Simulation summary

bare Mo(110) vs. amorphous Si3N4 (4.3 nm⁻² NH2, 4.3 nm⁻² NH), initial uptake of MoCl5 after the inhibitor pinacolborane (100 Pa; a full layer wherever it stays), precursor supplied at 10 Pa
functional: transition-state theory on optB88-vdW//r2SCAN+rVV10 (no better than guessing on published processes)
remark: r2SCAN+rVV10 missed its lab check on sticking probabilities; first steps on ideal surfaces, not a film's selectivity; one patch of a glass that a learned potential made; the slab has a lower form; this approach missed its lab check on selectivity; uptake on Mo(110) is rough; uptake on Si3N4 is rough
log10 of the uptake rate on Mo(110) over that on Si3N4 (250 °C): 4.1